Computed values

Q: What does HSE06 give for the lithium-aluminum pair (LiGa–AlGa) in monoclinic gallia (charge 0, spin 1, on the Ga site with 4 O at a mean 1.84 Å and the Ga site with 6 O at a mean 2.00 Å, about C1 symmetry, nucleus: Ga with 4 O at 1.81 to 1.90 Å, 4.69 Å from the atom with the most spin) (remark: the isotropic part lacks core polarization)?
A: The principal value of A(⁶⁹Ga) closest to zero is -38.6 MHz, the ⁶⁹Ga principal hyperfine coupling constant (second largest in magnitude) is -40.1 MHz and the principal value of A(⁶⁹Ga) with the greatest magnitude is -41.1 MHz.

Q: What does HSE06 give for W on Ga's site in wurtzite GaN (space group P63mc) (charge +1, spin 1, about C3v symmetry, nucleus: Ga with 4 N at 1.93 to 1.98 Å, 3.24 Å from the atom with the most spin, mean of 6 alike) (remark: the isotropic part lacks core polarization)?
A: The principal value of A(⁶⁹Ga) closest to zero is 51.5 MHz, the ⁶⁹Ga principal hyperfine coupling constant (second largest in magnitude) is 51.7 MHz and the principal value of A(⁶⁹Ga) with the greatest magnitude is 59.6 MHz.

Q: What does HSE06 give for the chromium-gallium pair (Cr_i–Ga_Si) in c-elemental silicon (charge 0, spin 5/2, about C3v symmetry, nucleus: Ga with 4 Si at 2.33 to 2.47 Å and 1 Cr at 2.51 Å, part of the defect, 2.51 Å from the atom with the most spin) (remark: the isotropic part lacks core polarization)?
A: The principal value of A(⁶⁹Ga) closest to zero is -17.6 MHz, the ⁶⁹Ga principal hyperfine coupling constant (second largest in magnitude) is -17.6 MHz and the principal value of A(⁶⁹Ga) with the greatest magnitude is -21.5 MHz.